Calculated properties

ScTi2Si6(110) slab (#63) by the study of adsorption in HSE06 (starting from r²SCAN's structures) => ΔE_Cl* (HSE06) -2.33 eV, adsorption energy E_ads of OH calculated with the HSE06 hybrid functional -1.82 eV, HSE06-calculated ΔE_Cl* − ΔE_OH* -0.51 eV
LiTi2N3(001) slab (#71) by the study of adsorption in HSE06 (starting from r²SCAN's structures) (remark: at this coverage) => ΔE_Cl* (HSE06) 0.88 eV